First-principles data

r2SCAN+rVV10 predicts that the rubidium vanadium sulfide RbVS3 (Cmc2_1) has a volume of 25 Å³ per atom.
HSE06 predicts that TiTaMoO6 (P-31c) has a calculated band gap of 2.4 eV.
HSE06 predicts that Cs2NbI5Br (I4mm) has a calculated least direct gap of 1.33 eV.
r2SCAN+rVV10 shifted to the HSE06 gap predicts that C2H5Cl (P21/c) has a refractive index at long wavelengths of 1.58, an electronic permittivity of 2.50, a refractive index at 589 nm of 1.59, a birefringence at long wavelengths of 0.109, a birefringence at 589 nm of 0.115 and a Abbe number of 64.